Calculated properties

At the PBEsol on HSE06 geometries level, Ni on Si's site in 4H-SiC (P63mc) (4H polytype, charge -2, spin 1, on the hexagonal site of Si, about C3v symmetry, nucleus: C with 4 Si at 1.87 to 1.91 Å, 4.74 Å from the atom with the most spin, mean of 3 alike) shows an isotropic HFCC for ¹³C of 0.99 MHz, a dipolar ¹³C hyperfine coupling constant T (A∥ = a_iso + 2T) of 0.28 MHz and a N↑ − N↓ in the atom's Voronoi cell of 0.003 electrons.